Computed values

a free-standing Hf0.5Zr0.5O2 slab (parent phase: non-polar orthorhombic Pbcn, orientation: (101), cation layers: 3) (4.9 x 5.7 x 5.2 Å reference cell for hkl, interleaved Hf and Zr planes, uncovered surfaces) was studied in LDA on r2SCAN+rVV10 geometries (remark: not checked against measurements), where its energy of the parent bulk crystal relative to the bulk monoclinic (P21/c) phase equals 194.4 meV per cation.
Within optB88-vdW//r2SCAN+rVV10, tetrakis(dimethylamido)molybdenum adsorbed on methylated a-SiO2 (SiOCH model) with 2.8 Si-CH3 and 1.4 OH per nm² (1.45 nm² surface unit cell) (remark: not checked against measurements; one patch of a glass that a learned potential made; the slab may have a lower form) is found to have an adsorption energy for molecular (undissociated) adsorption, negative if favourable of -1.14 eV.
Within transition-state theory with Eckart tunneling on ωB97M-V//ωB97X-D3(BJ), the homogeneous gas-phase protolytic reaction between NbBr5 and N2H4 producing Nb(NH2NH)Br4 and HBr (remark: this method missed its lab check on rates; overstated, as the saddle lies below the reactants) is found to have a log10 rate constant (cm3 molecule-1 s-1, 100 °C, high-P limit) of -10.9, a log10 rate constant (cm3 molecule-1 s-1, 200 °C, high-P limit) of -11.9, a log10 rate constant (cm3 molecule-1 s-1, 300 °C, high-P limit) of -12.5 and a log10 rate constant (cm3 molecule-1 s-1, 400 °C, high-P limit) of -12.9.
Within r2SCAN on r2SCAN+rVV10 geometries, a Cl atom (bonded to Hf, and to Al of the surface; one of 2 alike) of intact adsorbed HfCl4 on bare amorphous Al2O3 (coverage 0.90 per nm²) (remark: one small patch, and a learned potential made the glass; at best metastable, as a reacted form is lower) is found to have a Bader charge on Cl in the ground state of -0.72 e, a Q_Bader of Cl (final state, incl. core-hole charge) of 0.03 e and an extra electrons in the adsorbate's Bader volumes with the core hole relative to the ground state (overestimate of charge transfer) of 0.15.
Within ωB97M-V//ωB97X-D3(BJ), the gas-phase ion-pair formation e⁻ + CH2=NH → CH2⁺ + NH⁻ + e⁻ (parent molecule: methanimine) (remark: not checked against measurements) is found to have a thermochemical onset at 0 K of 16.71 eV.
Within LAK on r2SCAN geometries, InP (F-43m) at a substitutional Sn doping level of 3.1×10²⁰ cm⁻³ (In-site dopant fraction x = 1.56%) (neutral dopants in a periodic supercell, lattice constants fixed at the undoped r2SCAN+rVV10 values, without SOC) (remark: not checked against measurements) is found to have a shift of the lowest split CBM level upon doping of -0.078 eV, an unfolding weight of the lowest-energy CBM sublevel of 90 %, a shift with doping of the next-to-lowest level of the split conduction band minimum (CBM) of 0.372 eV and a spectral weight of the first excited sublevel of the split conduction band minimum (CBM) of 8 %.
Within r²SCAN, Zr at the Σ13 (320) symmetric tilt grain boundary about [001] in fcc Cu (Γ = 1/0.69 atoms/nm²) (remark: only its sign was checked against measurements) is found to have a change in ideal work of separation per segregant atom, Rice-Wang thermodynamic model, segregant at its most favourable site on either fracture surface (negative if embrittling) of 0.83 eV and a Δ(2γ_int), solute at its most stable site on either fracture surface of 0.19 J/m^2.
Within optB88-vdW//rev-vdW-DF2, the reaction Rh(C2H4)2(acac)(g) + 19/4 O2(g) → Rh(s) + 2 C2H4(g) + 3 CO2(g) + 2 CO(g) + 7/2 H2O(g) (acac: acetylacetonate) (remark: this method missed its lab check, putting depositions too far uphill) is found to have a reaction energy (electronic) of -16.99 eV, a Gibbs reaction energy at 200 °C, all gases at 1 bar each of -20.53 eV, a Gibbs reaction energy at 300 °C, all gases at 1 bar each of -21.23 eV and a Gibbs reaction energy at 400 °C, all gases at 1 bar each of -21.92 eV.
A C atom (bonded to H and 2 C, and to 2 Ir of the surface) of intact adsorbed (1,3-cyclohexadiene)(methylcyclopentadienyl)iridium on adsorbate-free Ir(111) (at a coverage of 0.98/nm²) was studied in PBEsol ΔSCF on r2SCAN+rVV10 geometries (remark: its lab check passed, but had no case like this; partly dissociated, with a bond stretched by over 18%), where its C 1s BE (vs. EF, one-point calibration to experiment) equals 284.89 eV.
One Kr atom in amorphous SiO2 with one OH group to six Si (modelled as Si36O75H6) (at one cell's lowest site, centred 3.16 Å from the nearest atom of the undisturbed glass, closest contact Kr to O 3.23 Å) was studied in rev-vdW-DF2 on r2SCAN+rVV10 geometries (remark: not checked against measurements; the glass is a bond-switching model), where its solution energy E_sol (gas-phase reference, negative = bound) equals -0.14 eV.
N-site S (S_N) in β-Si3N4 in #176 (charge +1, on the N site with 3 Si at 1.73 Å, atom: Si with 3 N at 1.69 to 1.70 Å and 1 S at 2.10 Å, 2.1 Å from the defect) was studied in HSE06 ΔSCF on r2SCAN geometries (remark: such values missed their lab check; the frozen core may make Si's shifts 10 to 20% too large), where its binding-energy shift of the Si 2p photoemission peak from its position in the defect-free material equals 0.68 eV.
the Σ3 (55-1)/(117)[1-10] asymmetric tilt grain boundary in CsCl-type IrAl was studied in r²SCAN (remark: not checked against measurements; a lower structure may exist), where its GBE (grain boundary energy) equals 1.277 J/m^2 and its interfacial excess volume per unit area equals 0.45 Å.